crystal & space group & case & method & remark & result \\
\hline
O dangling bond (one Hf back-bond) near the a-HfO2/1L-WS2 interface & - & 1.4 Å into the amorphous HfO2 from interface 1, total charge 0, reaction: O-H → bare O + H on a nearby anion & RPBE & one path at one site in one model; not checked against measurements & activation energy of the forward reaction 0.73 eV \\
amorphous In-Ga-O with In:Ga = 1:5 & - & O atom (bonded to 3 Ga at 1.86 to 2.09 Å), no defects, quench #3 & HSE06 on r²SCAN geometries & such values missed their lab check; a learned potential made the glass & ¹⁷O quadrupole coupling constant (C_Q) 3.78 MHz \\
monoclinic ZrO2 & No. 14 & nitrogen–gallium defect pair (NO–GaZr), charge +3, spin 1/2, on the O site with 3 Zr at a mean 2.09 Å, about C1 symmetry, nucleus: Zr with 7 O at 2.07 to 2.31 Å, 3.26 Å from the atom with the most spin & DD-PBE0 on HSE06 geometries & the isotropic part is numerically unsure by about 3 MHz; the isotropic part lacks core polarization & isotropic component of the ⁹¹Zr hyperfine tensor -17.4 MHz \\
clean Ta(110) & - & surface Ta atom (bonded to 10 Ta, and to B and Cl of the adsorbate; 0.1 Å above the adsorbate-free surface's top heavy atom; one of 2 alike) beside the adsorbed product of the step BCl3 → BCl2* + Cl*, surface coverage 0.81 nm⁻² & r²SCAN ΔSCF on r²SCAN+rVV10 geometries & its lab check passed, but had no case like this; the product may have lower forms & Ta 4f7/2 core-level binding energy relative to E_F (calibrated against one experimental peak) 22.13 eV; Ta 4f7/2 core-level shift with respect to the substrate line 0.56 eV; Ta 4f7/2 BE shift from the substrate line (initial-state part only) 0.67 eV; final-state term of ΔE_B(Ta 4f7/2) relative to the substrate peak -0.11 eV \\
a single Cl adatom on Mg(0001) & - & - & r²SCAN+rVV10 & this method missed its lab check on barriers & lowest-barrier direction's hop activation energy 0.178 eV \\
unsupported (010) nanosheet comprising 2 cationic layers of orthorhombic Pca21-HfO2 & - & c as the polar axis, 2 O removed from each side per 26 Å² cell, 2 F added for every O removed & PBEsol on r²SCAN+rVV10 geometries & not checked against measurements; the bare film is only metastable; it may have no barrier to the lower form; only metastable & substitution energy per O replaced with 2 F, relative to the clean slab, with HF as reactant and H2O as by-product (negative if exothermic) -2.150 eV \\
Si(111) with an on-top H monolayer (one per top Si) in which Br replaces H at an areal density of 0.9 nm⁻² & - & recoil ejection of SiBr from the surface, 1.15 nm² cell, 0 K, initial velocity along the outward normal given to the whole SiBr unit, which is anchored by 3 Si-Si bonds and whose Si sits 2.26 Å below the top atom & r²SCAN molecular dynamics & not checked against measurements & estimated final outward KE of escaped SiBr following a recoil of 19.84 eV 9.51 eV; estimated final outward KE of escaped SiBr following a recoil of 22.13 eV 12.73 eV \\
clean Cu(111) & - & band of the antisymmetric Ru-O stretch of O bonded to three Cu and Ru (mixed with the symmetric Cu-O stretch of O bonded to three Cu; antisymmetric Cu-O stretch of O bonded to three Cu and Ru; one mode per cell) at the reacting site after the step RuO4 → RuO3* + O*, 0.9 nm² surface cell & rev-vdW-DF2 & not checked against measurements; the product may have lower forms & IR band intensity per simulation cell (electric field along the surface normal) 0.2 km/mol \\
zinc-blende ZnSe & F-43m & vacancy of Se next to a vacancy of Zn, in its lowest form at each charge & DD-r²SCAN & not checked against measurements & P_min (q = 0), lowest principal value of the elastic dipole tensor P_ij (P > 0 for expansion) -0.6 eV; middle principal value of the elastic dipole tensor P_ij at q = 0 (positive = expands the crystal) 1.8 eV; largest principal value of the elastic dipole tensor in charge state 0 (positive for lattice expansion) 1.8 eV \\
interstitial B in the W(100) subsurface & - & 1.2 × 10¹⁴ B atoms/cm², most stable position in the 2.15–4.3 Å depth range & RPBE on rescaled rev-vdW-DF2 geometries & the same calculation in rev-vdW-DF2 missed its lab check on pure metals & E_abs(B) vs. BH3(g) − 3/2 H2(g) (exothermic if < 0) 0.92 eV; energy relative to adsorbed B 3.16 eV \\
ordered Hf0.5Zr0.5O2 & No. 7 & vacancy–tantalum defect pair (VO–TaHf), polar orthorhombic phase, Hf and Zr in alternate (001) planes, charge -1, on the O site with 2 Hf at 2.12 to 2.24 Å and 2 Zr at 2.15 to 2.26 Å, atom: Zr with 6 O at 2.06 to 2.27 Å, 2.1 Å from the defect & HSE06 ΔSCF on r²SCAN geometries & such values missed their lab check, which had only other elements & binding-energy shift of the Zr 3d photoemission peak from its position in the defect-free material -1.94 eV \\
amorphous In-Ga-Zn-O (In:Ga:Zn = 3:1:1) & - & O atom (bonded to 1 In, 1 Ga and 2 Zn; 3.14 Å from the defect) at interstitial H (charge -1; as H on metal; nearest metals Zn at 1.6 Å, Ga at 1.8 Å, In at 3.1 Å, In at 3.3 Å and In at 3.3 Å) & HSE06 on r²SCAN geometries & such values missed their lab check; a learned potential made the glass; usually not the lowest form at this charge & ¹⁷O quadrupole coupling constant (C_Q) -2.49 MHz \\